{"compound": "periclase (magnesium oxide)", "system": "Ti-for-Mg substitution adjacent to a B-for-Mg substitution, charge +2, C1 but nearly Cs symmetry", "method": "r2SCAN meta-GGA", "average B–O bond length over 3 bonds to the defect B [Å]": 1.406, "net integrated spin magnetization [Bohr magnetons]": 1}
{"compound": "Cu(111) (clean surface)", "system": "bis(ethylcyclopentadienyl)ruthenium adsorbed on a full inhibitor layer of 2,2,6,6-tetramethyl-3,5-heptanedione (enol) (bound by Hthd → C11H19O2* + ½ H2; 1.3 per nm²), less one molecule per cell,, 1.48 nm² cell", "method": "transition-state theory on rev-vdW-DF2//r2SCAN+rVV10", "remark": "not checked against measurements; the inhibitors move aside, over an unknown barrier; with estimated vibrations", "Arrhenius activation energy of molecular desorption at 250 °C [eV]": 0.89, "log10 k_des (k_des in s⁻¹) for desorption of the intact molecule at 150 °C": 7.6, "log10 k_des (k_des in s⁻¹) for desorption of the intact molecule at 250 °C": 9.7, "log10 k_des (k_des in s⁻¹) for desorption of the intact molecule at 350 °C": 11.0}
{"compound": "W(110) (clean surface)", "system": "reaction Hf(NMe2)4 → C8H23HfN4* + H* (by C-H scission; Hf(NMe2)4 = tetrakis(dimethylamido)hafnium) at a full inhibitor layer of 1,3-diisopropylimidazol-2-ylidene (bound by IiPr → C9H15N2* + ½ H2; 1.3 per nm²), 1.48 nm² cell", "method": "r2SCAN+rVV10", "remark": "not checked against measurements", "apparent activation energy relative to the separated reactants [eV]": -0.46, "energy barrier with respect to the adsorbed state [eV]": 0.65, "transition-state energy difference between the inhibited and uninhibited surfaces (inhibited − uninhibited, each at its best site) [eV]": 3.16, "ΔEr for forming the adsorbed products from the non-interacting reactants [eV]": -1.89}
{"compound": "In4AsP3", "space_group": "P-43m", "system": "H-for-P substitution, an ordered alloy, with the pure elements as reservoirs", "method": "rev-vdW-DF2 with HSE06 band edges", "remark": "not checked against measurements", "formation energy with the Fermi level at midgap [eV]": 1.92, "stable charge state q at midgap EF [e]": 0.00}
{"compound": "Al-doped monoclinic Hf0.5Zr0.5O2 (P21/c) with Al on 6.25% of cation sites and charge-compensating vacancies on 1.56% of O sites", "system": "stress-free, one quasi-random Hf15Zr15Al2O63 cell", "method": "DFT (PBEsol)", "remark": "not checked against measurements", "shortest lattice parameter of the pseudocubic cell [Å]": 5.109, "intermediate axis length of the pseudocubic unit cell [Å]": 5.154, "longest cell edge in the pseudocubic setting [Å]": 5.282}
{"compound": "free pair of neutral ruthenium and palladium atoms", "system": "lowest electronic state found, classical scattering by the repulsive part of the potential, by centre-of-mass energy", "method": "scalar-relativistic LDA", "remark": "not checked against measurements", "MTCS at 100 eV [Å²]": 4.58, "MTCS at 300 eV [Å²]": 3.05, "MTCS at 1000 eV [Å²]": 1.80, "MTCS at 3000 eV [Å²]": 0.990}
{"compound": "Si3N4(0001) (β phase, NH2: 6.0 nm⁻², NH: 6.0 nm⁻²)", "system": "Hf atom (in Cl2H2HfN; bonded to N and 2 Cl, and to 4 N of the surface) of the adsorbed product of the step N-HfCl3* + NH3 → N-HfCl2(NH2)* + HCl (earlier: HfCl4 binds at N-H and loses Cl as HCl), coverage 0.67 per nm²", "method": "r2SCAN ΔSCF on r2SCAN+rVV10 geometries", "remark": "not checked against measurements; the product may have lower forms; less sure for a transition metal in a compound", "EB(Hf 4f7/2) − EB(Hf 4f7/2 of Hf bonded to 4 Cl in gas-phase HfCl4) [eV]": -4.35, "initial-state Hf 4f7/2 chemical shift referenced to Hf bonded to 4 Cl atoms in the free HfCl4 molecule [eV]": -3.03, "final-state relaxation contribution to the Hf 4f7/2 chemical shift from hafnium bonded to 4 chlorine atoms in the free HfCl4 molecule [eV]": -1.32}
{"compound": "N-doped amorphous In-Zn-O (one N_O, In:Zn = 2:1)", "system": "at an O site originally bonded to Zn at 2.07 Å, Zn at 2.10 Å, In at 2.17 Å, In at 2.32 Å", "method": "DD-PBE0", "remark": "a learned potential made the glass; not checked against measurements, and a related check on crystals missed; one site in one model", "trap depth Ec − Et (+1/−1) [eV]": 0.66, "trap level Et − Ev (+1/−1) [eV]": 1.89}
{"compound": "amorphous Y2Si2O7", "system": "reaction Y-O + H2O → Y-OH + H-O of one molecule with one Y-O bond, at one 2.37 Å bond picked as typical, with the attacked Y bonded to 7 O, and the leaving O to 1 Si and 2 Y at angles of 87° and 129° to the bond", "method": "r2SCAN on r2SCAN+rVV10 geometries", "remark": "barely checked against measurements; a learned potential made the glass; other bonds change too; probably about 0.2 eV too low, to judge by coupled cluster on molecules; the search is unsure in glasses with a metal; the attacked bond doesn't fully break", "relative TS energy ΔETS (w.r.t. the gas-phase reactant and guest-free glass) [eV]": 1.09}
{"compound": "vacuum-separated HfO2 (112) slab containing 8 cation planes and constructed from the tetragonal structure (space group P42/nmc)", "system": "indexed on a 3.6 × 3.6 × 5.2 Å cell, with 1 HCl taken up on each face per 36 Å² cell", "method": "r2SCAN+rVV10", "remark": "not checked against measurements; it may have no barrier to the lower form; sensitive to the arrangement of H; only metastable", "magnitude of the vacuum-level offset between the two faces [eV]": 0.01, "ionization energy shift with respect to the bare film (referenced to the bulk band edge, average of both faces) [eV]": 2.60}
{"compound": "HZO", "space_group": "Pc", "system": "native O interstitial adjacent to a Si-for-Hf substitution, polar orthorhombic phase, Hf and Zr in alternate (001) planes, charge -2, on the O site with 2 Hf at 2.04 to 2.13 Å and 1 Zr at 2.17 Å and the O site with 2 Zr at 2.03 to 2.16 Å and 1 Hf at 2.13 Å, atom: Hf with 8 O at 2.05 to 2.34 Å, 2.2 Å from the defect", "method": "r2SCAN meta-GGA", "ground-state Bader charge of Hf [e]": 2.65, "change in Hf Bader charge relative to the perfect crystal [e]": -0.01}
{"compound": "Ta5As4", "space_group": "I4/m", "system": "r2SCAN structure", "method": "r2SCAN + Boltzmann transport with a constant mean free path", "remark": "not checked against measurements", "three-axis average of the transverse orbital MR at a field-mean free path product of 100 T nm [%]": 2.9, "three-axis average of the transverse orbital MR at a field-mean free path product of 1000 T nm [%]": 67, "orbital Δρ∥/ρ0 averaged over three axes at Bℓ = 100 T·nm [%]": 2.0, "orbital Δρ∥/ρ0 averaged over three axes at Bℓ = 1000 T·nm [%]": 44}
{"compound": "diamond-cubic germanium", "space_group": "Fd-3m", "system": "substitutional Ta atom, charge -1, 2 unpaired electrons, no free-carrier scattering", "method": "PBEsol (partly with r2SCAN force constants) + T-matrix and Boltzmann transport", "remark": "the same calculation in r2SCAN missed its lab check on dopants that give free carriers; leaves out scattering by the defect's spin or reorientation; from a small supercell, whose images affect the defect strongly; the host's gap nearly or wholly closes in this functional; sensitive to a small gap between the defect's levels", "phonon thermal conductivity at room temperature and a defect density of 1 × 10¹⁷ cm⁻³ [W m-1 K-1]": 49.8, "κL at room temperature with 1 × 10¹⁸ defects/cm³ [W m-1 K-1]": 48.7, "κL at room temperature with 1 × 10¹⁹ defects/cm³ [W m-1 K-1]": 42.2, "lattice heat conductivity for 1 × 10²⁰ defects per cubic centimetre at room temperature [W m-1 K-1]": 26.4, "κL at room temperature with 1 × 10²¹ defects/cm³ [W m-1 K-1]": 10.3}
{"compound": "Al(C2H5)3 adsorbed on Al/Ni-terminated NiAl(110)", "method": "RPBE//rev-vdW-DF2", "remark": "the same calculation in rev-vdW-DF2 missed its lab check", "surface binding energy of the adsorbate, Eb (negative if bound) [eV]": 0.16, "formation energy E_f with respect to solid aluminum and gaseous CH4 and H2 [eV]": 5.12}
{"compound": "amorphous mixed oxide of indium, gallium and zinc in the atomic proportions 3:1:1", "system": "Ga atom (bonded to 4 O and 1 H; to 4 O without the defect; 1.84 Å from the defect) at interstitial H (charge -1; as H on metal; nearest metals In at 1.8 Å, Ga at 1.8 Å, In at 3.1 Å, Ga at 3.1 Å and In at 3.4 Å)", "method": "HSE06 on r2SCAN geometries", "remark": "such values missed their lab check; a learned potential made the glass; usually not the lowest form at this charge", "⁷¹Ga quadrupole coupling C_Q (eQV_zz/h) [MHz]": -11.6}
{"compound": "the second transition state in the aqueous cleavage of the Si-C bond of SiF3-CH3 (a cluster model of a low-k organosilicate) by acid hydrolysis with H3O⁺", "system": "2 further explicit waters, etchant at 1 mol/L, associative path; at this point: Si-O forms, Si-C breaks and 2 H transfers", "method": "ωB97M-V/SMD//B3LYP-D4", "Wiberg bond index of the Si–C bond to the leaving group": 0.48, "central Si atomic charge (IAO) [e]": 2.00, "leaving-carbon IAO charge [e]": -0.90}
{"compound": "surface reaction CH3C(CH)N_ads → CH3CCH_ads + N_ads on CoSi(100), Co/Si termination", "method": "r2SCAN+rVV10//rev-vdW-DF2", "remark": "the same calculation in rev-vdW-DF2 missed its lab check; the slab's lower magnetic state isn't used", "reaction barrier measured from the adsorbed reactant [eV]": 1.56}
{"compound": "Si2N2O", "space_group": "Cmc21", "system": "B on Si's site next to interstitial H, charge -1, spin 1/2, about C1 symmetry", "method": "PBEsol on HSE06 geometries", "remark": "this charge is never the stable one", "net unpaired spin on all boron atoms combined [electrons]": 0.00, "net unpaired spin on all hydrogen atoms combined [electrons]": 0.82, "net unpaired spin on all nitrogen atoms combined [electrons]": 0.10, "net unpaired spin on all oxygen atoms combined [electrons]": 0.07, "net unpaired spin on all silicon atoms combined [electrons]": 0.01}
{"compound": "O vacancy near the (0001)-oriented 4H-SiC/Al2O3 interface", "system": "1.8 Å into the amorphous Al2O3 from interface 2, the C face, (000-1), of 4H-SiC against Al2O3, at a site bonded to 3 Al", "method": "HSE06 hybrid DFT", "remark": "one site in one model; not converged with the cell's size; this method missed its lab check", "effective correlation energy U for defect charge q = -1 [eV]": 0.48}
{"compound": "clean GaAs(110)", "system": "O atom (bonded to H and C, and to Ga of the surface) of intact adsorbed EtOH, coverage 0.74 per nm²", "method": "r2SCAN ΔSCF on r2SCAN+rVV10 geometries", "remark": "its lab check passed, but had no case like this", "O 1s binding energy (referenced to the vacuum level of the adsorbate-free surface, calibrated to one measured line) [eV]": 538.41}
{"compound": "free pair of neutral sodium and scandium atoms", "system": "lowest electronic state found", "method": "scalar-relativistic r2SCAN", "highest occupied molecular orbital energy at a separation of 1.5 Å [eV]": -2.83, "highest occupied molecular orbital energy at a separation of 1.6 Å [eV]": -3.02, "highest occupied molecular orbital energy at a separation of 1.8 Å [eV]": -3.20, "highest occupied molecular orbital energy at a separation of 2 Å [eV]": -3.17, "highest occupied molecular orbital energy at a separation of 2.2 Å [eV]": -3.01, "highest occupied molecular orbital energy at a separation of 2.4 Å [eV]": -2.82}
{"compound": "reduced-density amorphous InGaZnO4 (ρ = 5.53 g cm⁻³)", "system": "O atom (neighbours Ga at 1.82 Å (which has 4 O), Zn at 1.98 Å (5 O), In at 2.14 Å (4 O); 2.4 Å from the defect) at an O vacancy (charge 0; the missing O was bonded to 1 In and 2 Ga; nearest metals Ga at 1.6 Å, In at 1.7 Å, Ga at 2.5 Å, Zn at 3.0 Å and Ga at 3.5 Å), 1 eV broadening, energy scale calibrated to ZnO's measured peak", "method": "LAK with a full core hole on r2SCAN geometries", "remark": "not checked against measurements; a learned potential made the glass", "O K-edge peak absorption cross section (single peak) [Mb]": 1.20}
{"compound": "the reaction CNC(CH2)NC* → CH2CNC* + CN* on Ru(0001) precovered with 7.9 CH per nm²", "system": "1.02 nm² cell", "method": "harmonic transition-state theory on r2SCAN+rVV10//rev-vdW-DF2", "remark": "the same calculation in rev-vdW-DF2 missed its lab check on clean surfaces' barriers; the layer rearranges into a lower form than its reference; the layer has a lower arrangement that the search missed; counts from the reactant's rearranged layer", "200 °C forward rate constant, log10(k/s⁻¹)": 0.5, "300 °C forward rate constant, log10(k/s⁻¹)": 2.8, "400 °C forward rate constant, log10(k/s⁻¹)": 4.4, "log10 of the reverse rate constant in s⁻¹ at 300 °C, per site at unit coverages": 2.5}
{"compound": "amorphous SiO2 with a surface OH density of 4.1 nm⁻²", "system": "band of the Si-O stretch of OH bonded to Si (mixed with the motion of the slab's own bonds; the higher in wavenumber of 2 such; 2 modes per cell) at the reacting site before the step O-H* + O-Hf(C5H5)(NMe2)2* → (O)2Hf(C5H5)(NMe2)* + HNMe2 (earlier: HfCp(NMe2)3 binds at O-H and loses NMe2 as HNMe2), 1.5 nm² cell", "method": "rev-vdW-DF2", "remark": "one small patch, and a learned potential made the glass", "bond length averaged over the stretching bonds [Å]": 1.612}
{"compound": "oxygen vacancy in amorphous In–Ga–Zn–O (In:Ga:Zn = 1:2:1)", "system": "171-atom sample no. 2", "method": "HSE06 (relaxed in HSE06) + transition-state theory with r2SCAN prefactors", "remark": "a learned potential made the glass; not checked against measurements; corrected for the glass's own relaxation", "defect diffusivity at 100 °C in charge state +2, as log10(D in cm²/s)": -18.7, "defect diffusivity at 200 °C in charge state +2, as log10(D in cm²/s)": -15.3, "defect diffusivity at 300 °C in charge state +2, as log10(D in cm²/s)": -13.1, "defect diffusivity at 400 °C in charge state +2, as log10(D in cm²/s)": -11.6}
{"compound": "Si(111), with one H on each top Si atom", "system": "band of the umbrella of CH3 bonded to C (3 modes per cell) at the reacting site after the step Si-H* + Hf(NEtMe)4 → Si-Hf(NEtMe)3* + HNEtMe, 1.2 nm² cell", "method": "DFT (PBEsol)", "remark": "not checked against measurements; the product may have lower forms; rough, from few k-points", "in-plane IR intensity per cell (x + y) [km/mol]": 91}
{"compound": "anatase TiO2 with 1 Y for Ti and 1 V for Ti in 8 formula units", "system": "lowest arrangement found, stress-free, space group Cmm2, the ideal anatase cell's axes a ≤ b, single domain at 0 K and fixed strain", "method": "DFT-LDA", "remark": "the same calculation in r2SCAN+rVV10 missed its lab check; functionals disagree over twofold along one direction; functionals give different space groups; the cell is polar, so this may be a frozen ferroelectric's response", "average static dielectric constant": 56.2, "zero-frequency relative permittivity along a": 102, "static dielectric constant along b": 45.9, "c-axis static dielectric constant": 20.9}
{"compound": "the gas-phase silylation RhCl(CO)2 + Si2H6 → Rh(SiH3)(CO)2 + SiH3Cl", "method": "r2SCAN-D4//ωB97X-D3(BJ)", "remark": "not checked against measurements; the saddle lies below the separated products", "ΔH‡(298 K) relative to separated reactants on the singlet surface [kJ mol⁻¹]": -94.7}
{"compound": "Ge-Ge bond oxidation by HO2⁻ in water (Ge cluster model Ge(OH)3-GeH3)", "system": "3 further explicit waters, etchant at 1 mol/L, multistep oxidation", "method": "ωB97M-V/SMD//B3LYP-D4", "remark": "this method missed its lab check; probably too high, as this functional overestimates saddles with a long O-O bond", "TS2 free energy at 25 °C referenced to infinitely separated reactants (Ge-O bond making, Ge-Ge and O-O bond breaking, 2 H transfers) [kJ mol⁻¹]": 74.5}
{"compound": "Si3Ge:Bi (P-4m2, [Bi] = 2.5×10²⁰ cm⁻³, 0.694% of Si sites)", "system": "ordered alloy, periodic array of neutral dopants, site beside 2 Si and 2 Ge, at the undoped r2SCAN lattice, site symmetry mm2, no spin-orbit coupling", "method": "r2SCAN meta-GGA", "remark": "the same calculation in HSE06 missed its lab check; another form is close in energy, and other methods may prefer it", "theoretical change in Eg on adding as many electrons to the undoped host in jellium [eV]": 0.000}
{"compound": "(La, Ga) co-substituted perovskite CaTiO3 (2 La on Ca sites and 2 Ga on Ti sites per 8 formula units)", "system": "one quasi-random cell, stress-free, space group Pm", "method": "DD-PBE0 on r2SCAN+rVV10 geometries", "remark": "not checked against measurements", "theoretical energy band gap [eV]": 3.89}
{"compound": "gas-phase dissociative ionization e⁻ + InH2(SiMe3) → InH2 + SiMe3⁺ + 2 e⁻", "method": "r2SCAN-D4//ωB97X-D3(BJ)", "remark": "not checked against measurements", "0 K thermochemical threshold energy [eV]": 8.74}